DFT results

The reaction SnCl2(g) + H* → SnHCl2* (insertion in a surface bond) at a surface Ge atom next to Si on H-passivated Si(001)-2×1 (computational cell spanning 2.36 nm^2) was studied in r2SCAN+rVV10, where its length of the new tin–germanium bond in the reaction product equals 2.60 angstrom and its length of the new tin–hydrogen bond in the reaction product equals 1.72 angstrom.

gaseous RuCl3Br (name: bromotrichlororuthenium) was studied in B2GP-PLYP-D3(BJ)//ωB97X-D3(BJ) (remark: not checked against measurements; a ground state's spin is unsure), where its vertical ionization potential equals 9.12 eV, its IP_ad equals 9.13 eV and its adiabatic electron affinity equals 3.82 eV.

Within r²SCAN, one additional Cl atom incorporated in an amorphous TaN matrix (in one cell, at the highest saddle of the easiest endless path, with nearby atoms Ta 2.29, Ta 2.32, N 2.46, N 2.50, N 2.58, Ta 2.63 Å away, without zero-point energy) (remark: not checked against measurements; an unconverged hop may be higher; for H in metallic glasses such barriers are mostly above the measured ones; a learned potential made the glass) is found to have an E_a for permeation from Cl₂(g) per atom of 4.18 eV and a diffusion barrier of 5.19 eV.

An O atom (bonded to 1 In, 1 Ga and 1 Zn; to 2 In, 1 Ga and 1 Zn without the defect; 1.97 Å from the defect) at an O vacancy (charge +2; the missing O was bonded to 1 Ga and 3 Zn; nearest metals Ga at 1.8 Å, Zn at 2.0 Å, Zn at 2.2 Å, Zn at 2.7 Å and In at 3.6 Å) in a-InGaZnO (In:Ga:Zn = 2:1:2) was studied in r²SCAN (remark: not checked against measurements; a learned potential made the glass; without the cell's charged background, about 0.2 eV higher per unit of positive charge; with the core hole its sign may differ), where its initial-state ΔBE(O 1s) vs. the O mean in the defect-free film equals 0.01 eV and its initial-state oxygen 1s core-electron binding energy minus that of the same atom without the defect equals 0.40 eV.

Within LAK on r2SCAN geometries, a Zn atom (bonded to 4 O at 1.93 to 2.04 Å) in non-crystalline Ga-Zn oxide of metal composition Ga:Zn = 1:1 (pristine, quenched model 2) (remark: such values missed their lab check; a learned potential made the glass) is found to have a ⁶⁷Zn quadrupolar coupling constant C_Q of 13.5 MHz.

the post-reaction complex of the abstraction ReF₆ + H → ReF₅ + HF in the gas phase (triplet state) was studied in PBE0-D3(BJ)//ωB97X-D3(BJ) (ωB97X-V for some structures) (remark: not checked against measurements; strong spin-orbit coupling is left out), where its 298 K enthalpy referenced to the isolated reactants equals -226.6 kJ mol⁻¹.

The ligand transfer O* + COCl2 → O-COCl* + Cl*, which hands Cl to a top Zn atom (originally bonded to 3 O) on pristine wurtzite ZnO(101̄0) (in-plane supercell area: 1.34 nm2) was studied in rev-vdW-DF2//r2SCAN+rVV10 (remark: not checked against measurements), where its ΔE‡ relative to the adsorbed state equals 0.05 eV, its relative energy of the transition state, with the separated reactants as zero equals -0.58 eV, its activation energy of the reverse reaction equals 2.14 eV and its E_a,overall (largest rise from any state to a later one) equals 0.05 eV.

Within ωB97X-D3(BJ), gaseous ZnCl2(C2H4)⁻ (doublet, anion of: dichloro(ethylene)zinc) is found to have a zero point energy (ZPE) of 1.417 eV.

An O atom (bonded to 2 In and 1 Zn at 1.93 to 2.14 Å) in InGaZnO₄ quenched into the amorphous state at 3 K ps⁻¹ (pristine, quenched model 5) was studied in r²SCAN (remark: such values missed their lab check; a learned potential made the glass), where its ¹⁷O C_Q equals 4.24 MHz and its quadrupolar asymmetry parameter η_Q equals 0.33.

An inhibitor layer of (dimethylamino)trimethylsilane (bound by SiMe3(NMe2) → SiC5H14N* + ½ H2) on bare Pt(111) (1.67 nm² cell) was studied in rev-vdW-DF2//r2SCAN+rVV10 (remark: r2SCAN+rVV10 missed its lab check on layers' densities and losses), where its reaction energy per molecule for raising the grafting density from 0 to 0.6 nm⁻² equals -1.20 eV, its reaction energy per molecule for raising the grafting density from 0.6 to 1.2 nm⁻² equals -1.00 eV, its reaction energy per molecule for raising the grafting density from 1.2 to 1.8 nm⁻² equals -0.88 eV and its reaction energy per molecule for raising the grafting density from 1.8 to 2.4 nm⁻² equals 0.21 eV.

The reaction O-Hf(C5H5)(NMe2)2* + H2 → O-HfH(C5H5)(NMe2)* + HNMe2 (co-reactant's ligand exchange; following O-H* + HfCp(NMe2)3 → O-Hf(C5H5)(NMe2)2* + HNMe2; the grafted Hf is bonded to one O of the surface) on hydroxylated α-cristobalite SiO₂(101) with 4.9 single silanols per nm² (1.63 nm² simulation cell) was studied in ωB97M-V//r2SCAN+rVV10 (remark: r2SCAN+rVV10 missed its lab check on barriers; a lower path may exist; other bonds change too), where its reverse barrier height with respect to the products in their adsorbed state equals 1.18 eV and its overall kinetic barrier for reaction and desorption (largest cumulative climb between any state and a later one) equals 1.14 eV.

dissociative electron attachment to gas-phase CH₂FCH₂ producing CH₂F⁻ and CH₂ (parent molecule: 2-fluoroethyl radical) was studied in CCSD(T)//ωB97X-D3(BJ) (remark: not checked against measurements), where its 0 K thermochemical threshold energy equals 4.06 eV.

the gas-phase ligand exchange RuOF4 + AlH3 → RuH(O)F3 + AlH2F was studied in PW6B95-D3(BJ)//ωB97X-D3(BJ) (remark: not checked against measurements; a species has a lower, rearranged form), where its enthalpy of reaction at 298 K equals -222.7 kJ mol⁻¹.

The reaction [C4H9S]* + HfCp2Cl2 → Cl* + [C4H9S]Hf(C5H5)2Cl (HfCp2Cl2 = dichlorobis(cyclopentadienyl)hafnium) at a full inhibitor layer of butanethiol (bound by BuSH → C4H9S* + ½ H2; 6.1 per nm²) on bare Cu(111) (1.48 nm² cell, gas at 10 Pa) was studied in transition-state theory on optB88-vdW//r2SCAN+rVV10 (remark: not checked against measurements; a structure isn't fully relaxed; an inhibitor lifts off the surface, over an unknown barrier; from a constrained structure, not a true saddle; its electronic state is in doubt; the final products' energy is unknown; with estimated vibrations), where its common logarithm of the net per-site reaction rate in s⁻¹ at 150 °C, competition from other reactions ignored equals -26.3, its common logarithm of the net per-site reaction rate in s⁻¹ at 250 °C, competition from other reactions ignored equals -21.5 and its common logarithm of the net per-site reaction rate in s⁻¹ at 350 °C, competition from other reactions ignored equals -18.2.

the gas-phase dissociation SnH2(NMe2)⁻ → SnH2⁻ + NMe2 was studied in ωB97M-V//ωB97X-D3(BJ) (remark: not checked against measurements), where its fragmentation energy at 0 K equals 2.30 eV.

the gas-phase dissociative electron attachment e⁻ + NiClBr → NiCl⁻ + Br was studied in ωB97M-V//ωB97X-D3(BJ) (remark: not checked against measurements; a ground state's spin is unsure), where its 0 K thermochemical threshold energy equals 1.76 eV.

Within CCSD(T)//ωB97X-D3(BJ), the ligand redistribution RhF₆(g) + SiH₂Cl₂(g) → RhClF₅(g) + SiH₂ClF(g) (remark: not checked against measurements) is found to have an enthalpy of reaction at 298 K of -91.7 kJ mol⁻¹.

Within r²SCAN, tetragonal (P42/nmc) Hf0.5Zr0.5O2 with Sc on 6.25% of the cation sites and compensating vacancies on 1.56% of the O sites (clamped to the polar phase's (001) plane at -2% biaxial strain, in its own lowest orientation, one quasi-random Hf15Zr15Sc2O63 cell) (remark: not checked against measurements) is found to have a mean high-frequency relative permittivity of 4.90.

rock salt AlN with Ca on 12.5% of the cation sites and Zr on 12.5% of the cation sites (stress-free, one quasi-random Al36Ca6Zr6N48 cell) was studied in r²SCAN (remark: the same calculation in HSE06 missed its lab check), where its computed E_g (counting any defect levels) equals 1.9 eV.

Within r2SCAN+rVV10, substitutional defect S_Mo in an unsupported 2H-MoS₂ sheet one monolayer thick (remark: not checked against measurements) is found to have a formation energy when neutral (from α-S and bcc Mo) of 6.52 eV, a ΔE_f, neutral charge state, Mo-rich conditions of 7.91 eV and a ΔE_f, neutral charge state, S-rich conditions of 3.75 eV.

Within RPBE + a wind-force scattering model, the jump of one solute Mo atom into a neighboring Al vacancy in Al (space group Fm-3m) (2.83 Å jump with fractional vector 0, 0.5, 0.5) (remark: the same calculation in r2SCAN missed its lab check) is found to have an electron-wind parameter K = ρZ_wind for I ∥ jump vector, counted negative when the wind drives the atom along the electron flow of -1550 μΩ-cm.

Within r²SCAN, tetragonal SrMgIn₃ (space group I4̄m2) (r2SCAN lattice parameters and atomic positions) is found to have a (ρ₀λ)_a, constant mean free path of 20.8 ×10⁻¹⁶ Ω m², a product of bulk resistivity and electron mean free path for current along c, with constant mean free path of 45.3 ×10⁻¹⁶ Ω m² and a ρλ product (constant mean free path, from the direction-averaged conductivity) of 25.4 ×10⁻¹⁶ Ω m².

GaN (space group P63mc) (wurtzite structure, under a constant hydrostatic tension of 2 GPa, in tension along [0001], other stresses relaxed, stress and strain counted from the hydrostatic state) was studied in r²SCAN, where its stiffness of the softest long-wavelength acoustic mode at a tensile strain of 12.5% equals 39.2 GPa.

The H–N complex (Hᵢ–Nᵢ) in 4H-SiC (4H polytype, charge +1, spin 1/2, about Cs symmetry, nucleus: C with 1 H at 1.09 Å, 1 N at 1.35 Å and 2 Si at 1.87 Å, 1.35 Å from the atom with the most spin) was studied in DD-PBE0 on HSE06 geometries, where its carbon-13 contact hyperfine coupling equals -9.37 MHz, its anisotropic ¹³C HFC A_aniso (A∥ = A_iso + 2A_aniso) equals 20.2 MHz and its Voronoi spin population of the atom equals 0.152 electrons.

Within r2SCAN+rVV10, the 2D heterojunction of monolayer InSe and polar α-In₂Se₃-structured monolayer Ga₂Te₃ (1×1-on-1×1 interface, polar layer strained to the common lattice, its dipole toward InSe relative to its dipole pointing away) (remark: not checked against measurements; rough, as the gap is nearly or fully closed) is found to have an energy difference per unit area (final minus initial) of 0.79 meV/Å^2, a change in the electrostatic potential step ΔV (vacuum above minus vacuum below) of 1.764 V and a change in the average electrostatic potential at the InSe atoms relative to that at the polar-layer atoms of 0.853 V.

SiCl₃N(CH₃)₂ dissociation into N(CH₃)₂ and SiCl₃ on the Si-terminated (011) surface of IrSi (lattice axes b < a < c) was studied in RPBE//rev-vdW-DF2 (remark: only an estimate, as no saddle converged; further bonds break past the saddle), where its energy of the activated complex relative to the reactant in the gas phase equals 0.66 eV.

Within RPBE//rev-vdW-DF2, Mo(CH2CHCH2)Cp adsorbed on Mo(111) (remark: the same calculation in rev-vdW-DF2 missed its lab check) is found to have a formation energy w.r.t. Mo(s) + CH₄(g) + H₂(g) of 8.26 eV.

Within r2SCAN-D4//PBE0-D3(BJ), the gas-phase reaction [Be(OtBu)2]2 → 2 Be(OtBu)2 (remark: not checked against measurements) is found to have a dissociation enthalpy ΔH at 298 K of 230.1 kJ mol⁻¹.

Within rev-vdW-DF2//r2SCAN+rVV10, the reaction Si-H* + SiH4 → Si-SiH3* + H2 on Si(100)-(2×1):H with one H per dimer atom (1.18 nm² periodic slab model) (remark: r2SCAN+rVV10 missed its lab check on barriers) is found to have a ΔE‡ (from the adsorbed state) of 2.43 eV and a transition-state level, with the zero of energy at the separated reactants of 2.23 eV.

Within LC-ωPBE-D3(BJ)/SMD//B3LYP-D4, the splitting of the silicon model compound SiH₂(OH)-SiH₃ at the Si-Si bond by the OH⁻ anion in water (explicit solvation by 3 further H2O, 1 mol dm⁻³ etchant, by an associative mechanism) (remark: this method missed its lab check) is found to have a ΔG(separated reactants → product complex) at 25 °C of -98.5 kJ mol⁻¹.

gaseous IrO (name: iridium monoxide) was studied in ωB97M-V without VV10//ωB97X-D3(BJ) (remark: a ground state's spin is unsure), where its electric dipole moment equals 3.24 D.

Within PBE0-D3(BJ)//ωB97X-D3(BJ), gaseous SnH3(SiMe3) (name: trihydrido(trimethylsilyl)tin) (remark: not checked against measurements; the ion is at best metastable) is found to have an adiabatic electron affinity of -0.33 eV and an anion vertical electron detachment energy (VEDE) of 0.87 eV.